DFT results

amorphous InGaZnO4 of low density (5.24 g/cm³), O atom (neighbours Ga at 1.81 Å (which has 4 O), Zn at 1.87 Å (3 O), Zn at 1.98 Å (4 O)), defect-free, quenched sample 6, 1 eV broadening, energy scale calibrated to ZnO's measured peak by r2SCAN with a full core hole (remark: not checked against measurements; a learned potential made the glass) -> peak cross-section of the O K-edge absorption (1st of 2 peaks) 1.09 Mb, peak cross-section of the O K-edge absorption (2nd of 2 peaks) 1.12 Mb
4H-SiC (P6₃mc), Mo_{Si} defect, 4H polytype, charge 0, spin 1, on the quasi-cubic site of Si, about C3v symmetry, nucleus: Si with 4 C at 1.86 to 1.89 Å, 3.12 Å from the atom with the most spin, mean of 9 alike by r2SCAN on HSE06 geometries -> net spin on the atom (in its Voronoi cell) 0.019 electrons
clean Si(001)-2×1, with its top two layers of Ge, neutral Te atom on Si's site, 2.36 nm² cell by HSE06-D3(BJ)//r2SCAN+rVV10 (remark: r2SCAN+rVV10 missed its lab check; its electronic state is in doubt; may include the trapping of the dopant's carrier) -> segregation energy from the ninth atomic layer to the third atomic layer (between the dimer rows) (negative if favourable) -1.01 eV, segregation energy from the ninth atomic layer to the fourth atomic layer (between the dimer rows) (negative if favourable) -0.74 eV, segregation energy from the ninth atomic layer to the sixth atomic layer (negative if favourable) -0.19 eV
h-BN, V_{B}-O_{N} complex, at the measured lattice, charge -1, spin 1/2, about C2v symmetry, nucleus: N with 3 B at 1.44 to 1.49 Å, 2.47 Å from the atom with the most spin, mean of 2 alike by r2SCAN on HSE06 geometries -> quadrupole coupling eQVzz/h of ¹⁴N -0.08 MHz, net spin on the atom (in its Voronoi cell) 0.023 electrons
monolayer of WS2, one impact of a neutral 25 eV Ar atom, incident along the normal, on a line that passes 0.49 Å from S at the top and 1.42 Å from W 1.6 Å below the top, slab at 0 K, at the moment of the greatest force on the projectile by RPBE on r2SCAN geometries (remark: not checked against measurements; one trajectory, not a mean) -> potential energy (relative to the slab at rest and the projectile far away) 12.39 eV
clean (010) surface of β-Ga₂O₃, C atom (bonded to 3 H and C) of intact adsorbed EtOH, adsorbate coverage of 0.73 per nm² by PBEsol ΔSCF on r2SCAN+rVV10 geometries (remark: not checked against measurements; the surface is metastable, as it has a lower form) -> core-level C 1s binding-energy shift (relative to C bonded to 3 H and C in gaseous EtOH) 0.03 eV
α-cristobalite SiO₂(101) slab with 4.9 single Si–OH groups per square nanometer of surface, reaction O-H* + POCl3 → O-POCl2* + HCl (first ligand exchange), simulation cell of area 1.63 nm² by r2SCAN+rVV10 (remark: so low a frequency is only rough) -> lower bound on the transition state's imaginary frequency 191 cm-1
the reaction (CH3)2NNH2* → N(CH3)2* + NH2* on Ir(111) precovered with 7.8 Cl per nm², 1.03 nm² cell by rev-vdW-DF2 (remark: this method missed its lab check on clean surfaces' barriers; the barrier may be too high, as the path starts above the reactants' lowest state; the saddle has no imaginary mode on a rigid slab; the layer rearranges into a higher form than its reference, and a lower one may exist; the search may have missed a lower arrangement of the layer) -> activation barrier from the adsorbed reactant 1.53 eV, energy of the transition state less that on the clean surface, both relative to the gas 1.82 eV
aqueous-phase TS1 for cleavage of the Hf-O bond of the HfO₂ cluster model Hf(OH)₃-OHf(OH)₃ by H₂O₂, with the O-O bond of H₂O₂ conserved, 3 further explicit waters, etchant at 1 mol/L, a path on which the metal first binds the new group; at this point: Hf-O forms by B3LYP-D4/C-PCM -> magnitude of the imaginary frequency 178 cm-1, Hf-O distance (forming bond) 2.690 Å
gas-phase oxidative addition MoCp2 + SiH4 → MoH(SiH3)Cp2 by ωB97M-V//ωB97X-D3(BJ) (remark: this method missed its lab check on transition metals' reaction enthalpies) -> Gibbs energy of reaction at 400 °C and 1 bar -21.7 kJ/mol
gas-phase abstraction reaction of WOF₄ with SiCl₃ to give WOF₃ and SiCl₃F by r2SCAN-D4//ωB97X-D3(BJ) (remark: the same calculation in ωB97M-V missed its lab check on activation energies; strong spin-orbit coupling is left out) -> activation enthalpy at 298 K (from separated reactants, doublet path) 13.9 kJ/mol
indium zinc oxide (amorphous, 1 In per 1 Zn), O atom (neighbours Zn at 2.05 Å (which has 4 O), In at 2.11 Å (4 O), Zn at 2.14 Å (5 O), Zn at 2.14 Å (5 O); 2.36 Å from the defect) at an O vacancy with one H 4.6 Å away (charge -1; as H on metal; the missing O was bonded to 3 In and 1 Zn; the metals nearest to the vacant site are In at 1.7 Å, In at 2.3 Å, In at 2.5 Å, In at 2.5 Å and Zn at 3.5 Å) by r2SCAN (remark: such values missed their lab check; a learned potential made the glass; it may ionize in a larger cell; metals trap two of the electrons, and in HSE06 such forms are almost never as stable as charge +1) -> quadrupole coupling C_Q of ¹⁷O -3.38 MHz, field-gradient asymmetry η 0.71
Ti₃SiC₂ (P6₃/mmc), diffusion of interstitial Pt by optB86b-vdW on r2SCAN geometries (remark: not checked against measurements) -> migration barrier (within the (001) plane) 0.20 eV, solution energy at the highest saddle (against bulk Pt) 0.41 eV
Al₃Cu₂ (P3̄m1), randomly distributed Al vacancies, 6.0 defects per 100 lattice sites, i.e. 10% of the Al sublattice, static lattice, directionally averaged by LDA + Kubo-Greenwood on PBEsol geometries (remark: over 15% unsure, as the sampled cells differ) -> residual resistivity 33.4 μΩ cm, residual resistivity per defect concentration 5.6 μΩ cm per % of sites
Ti₅Si₃(0001) slab with one Cu atom substituted at the Ti site 0.2 Å below its Si/Ti-terminated surface by RPBE on rescaled rev-vdW-DF2 geometries (remark: the same calculation in rev-vdW-DF2 missed its lab check on pure metals) -> substitution energy (Cu taken from solid Cu, Ti returned to solid Ti) 0.61 eV, segregation energy (from the like site 5.1 Å deep, negative if this site is favored) -1.22 eV
a-In–Ga–Zn–O with cation ratio In:Ga:Zn = 2:1:3, O atom (bonded to 2 In and 2 Zn; 3.16 Å from the defect) at interstitial H (charge -1; as a hydroxyl; nearest metals In at 2.3 Å, In at 2.5 Å, Zn at 2.5 Å, Zn at 2.6 Å and Zn at 2.7 Å) by r2SCAN (remark: such values missed their lab check; a learned potential made the glass; metals trap two of the electrons, and in HSE06 such forms are almost never as stable as charge +1) -> quadrupole coupling C_Q of ¹⁷O -2.58 MHz, field-gradient asymmetry η 0.52